First-principles data

crystal, case, functional, remark, "harmonic vibrational frequency (64-site supercell, single k-point) [cm⁻¹]"
diamond cubic Si, "Ga_Si–B_Si, charge 0, C3v symmetry, local vibrational mode: the only one, 2-fold degenerate", RPBE at r2SCAN's lattice, the structure may be metastable in r2SCAN; the ground state's spin is unsure; the structure changed as it relaxed, 654